Calculated properties

According to CCSD(T)//ωB97X-D3(BJ), the gas-phase proton-transfer reaction MoOCl<sub>3</sub> + N<sub>2</sub>H<sub>4</sub> → MoO(NH<sub>2</sub>NH)Cl<sub>2</sub> + HCl (remark: the same calculation in ωB97M-V missed its lab check on transition metals' reaction enthalpies) has a ΔH<sub>r</sub>(T = 298 K) of -34.3 kJ mol⁻¹.
At the CCSD(T)//ωB97X-D3(BJ) level, the gas-phase protolysis Ta(CH3O)2(CH3)Cl2 + CH3OH → Ta(CH3O)3Cl2 + CH4 (remark: the same calculation in ωB97M-V missed its lab check on transition metals' reaction enthalpies) shows a ΔH<sub>r</sub>(T = 298 K) of -156.2 kJ mol⁻¹.